DFT results

With DFT (PBEsol), we obtain for the orthorhombic AuAg4In(100) surface (space group Cmmm) (6.1 Å film) a work function φ of 4.45 eV.